Calculated properties

formula & space group & case & functional & atomic volume [Å3/atom] \\
\hline
silver zinc tin sulfide & I-42m, No. 121 & +1.5% equibiaxial strain in (001) & CAM-B3LYP & 24 \\